First-principles data

Crystal & Symmetry & Case & Method & Result \\
\hline
Cd$_{2}$SSe & P3m1, no. 156 & periodic 1/1 multilayer & Stillinger-Weber (force field) & bulk modulus K 57 GPa \\
Ag2InGaO4 & P2/m & 1 + 1 superlattice & r2SCAN+D4 & hole effective mass (harmonic mean over directions) 0.738 m_e \\